Calculated properties

| formula | symmetry | theory | 11 component of the elastic stiffness tensor in Voigt notation [GPa] | 12 component of the elastic stiffness tensor in Voigt notation [GPa] | 13 component of the elastic stiffness tensor in Voigt notation [GPa] | 33 component of the elastic stiffness tensor in Voigt notation [GPa] | 44 component of the elastic stiffness tensor in Voigt notation [GPa] | 14 component of the elastic stiffness tensor in Voigt notation [GPa] |
|---|---|---|---|---|---|---|---|---|
| CaHfAsP | R3m | r2SCAN | 160 | 39.4 | 51.0 | 146 | 68.5 | 20.1 |